Calculated properties

| Crystal | Symmetry | Functional | Remark | Result |
|---|---|---|---|---|
| Mn₇Pb intermetallic | Fm3̄m | PET-OMat-S (machine-learned potential) | - | atomic volume 13.3 Å³ per atom |
| Sr2CoIn2O6 | C2/m | r²SCAN | - | formation energy from the elements -1.83 eV per atom |
| titanium tungsten phosphide Ti₂WP₂ | P4/mbm | GGA-PBEsol | without LO-TO splitting | maximum zone-center phonon frequency (no LO-TO splitting) 409 cm^-1 |
| Ag₂Cu₅ intermetallic | I4/mmm | r2SCAN+rVV10 | - | formation energy from the elements 0.06 eV per atom |